DFT results

With DFT (r2SCAN), we obtain for Mg at the Σ7 (321)[-111] symmetric tilt grain boundary in fcc Cu (one solute atom per 0.96 nm²) (remark: not checked against measurements) a free-surface segregation energy from a substitutional site in bulk Cu (negative if bound) (solute at its most stable site on either fracture surface) of -0.87 eV.
With DFT (r2SCAN), we obtain for Si impurity at the coincidence-matched Cu(111)/Ta(110) (bcc) heterointerface (one solute atom per 0.78 nm², matched at 14:10 surface cells, rotated by 10.2°, Ta strained by 3.1% and -2.7%) (remark: not checked against measurements; an idealized interface, with no sites tried inside the Ta; the conductor would break within itself first) a free-surface segregation energy from a substitutional site in bulk Cu (negative if bound) (solute on the Ta fracture surface) of -0.41 eV.
Calculations on Zn segregant at the coincidence interface between Cu(111) and β-Si3N4(0001) (one solute atom per 0.50 nm², matched at 9:1 surface cells, rotated by 0°, Si3N4 strained by -0.3% and -0.3%) with DFT (r2SCAN) (remark: not checked against measurements; an idealized interface, with no sites tried inside the Si3N4; the conductor would break within itself first; the fracture surfaces are metastable; includes a transfer of charge that parted faces wouldn't have) yield a free-surface segregation energy from a substitutional site in bulk Cu (negative if bound) (solute on the Si3N4 fracture surface) of 0.01 eV.
With DFT (r2SCAN), we obtain for Cl at the coincidence interface of Cu(111) with Ta-terminated trigonal Ta2N(0001) (one solute atom per 0.72 nm², matched at 13:9 surface cells, rotated by 13.9°, Ta2N strained by -1.2% and -1.2%) (remark: not checked against measurements; an idealized interface, with no sites tried inside the Ta2N; the conductor would break within itself first) a free-surface segregation energy from a substitutional site in bulk Cu (negative if bound) (solute on the Ta2N fracture surface) of -5.15 eV.